DFT (PBEsol) predicts that Ge6HfNi6 in P6/mmm ((0001) in-plane biaxial strain of -0.75%) has a volume of 12.9 Å³ per atom. DFT (LDA) gives CrRh2Ni9 in P4/mmm (remark: doubtful) a shear modulus (Hill average) of 113.0 GPa, a Young's modulus (Hill average) of 297.1 GPa, an elastic constant C11 of 362.8 GPa, an elastic constant C12 of 223.2 GPa, an elastic constant C13 of 217.8 GPa and an elastic constant C33 of 356.1 GPa.